Simulation summary

Within PBEsol, Cs2MgSnTe4 (space group I-42m) is found to have a hole mass (harmonic mean over directions) of 0.486 m_e, a shear modulus (Hill average) of 8.92 GPa, a Young's modulus (Hill average) of 22.74 GPa, an elastic constant C11 of 29.12 GPa and an elastic constant C12 of 9.54 GPa.

Ca2Pt7ZnP3 (space group I-4m2) was studied in MS1, where its density of states within about 0.4 eV of the Fermi level equals 0.311 states/eV per atom.